Computed values

formula  space group  system  theory  density of states within about 0.4 eV of the Fermi energy [states/eV per atom]
Hf₂Si  I4/mcm, No. 140  -  N12  0.491
Ir₇Al  Fm3̄m, No. 225  neutral V_Ir (next to 12 Ir), 32-atom cell  revTPSS  0.772
Y₃AsTe₂  P3̄m1, No. 164  -  vdW-DF3-opt1  0.506
LaCu₂SnSb  Cmme, No. 67  -  r²SCAN  0.194